{"formula": "CaIrGa", "sg": "Pnma", "xc": "r2SCAN", "crystallographic density Dx [g cm⁻³]": 8.72, "E_compound − E_competing phases [meV atom⁻¹]": -2, "crystal binding energy relative to isolated atoms [eV/atom]": 4.68, "Fermi-level density of states [per eV per atom]": 0.42}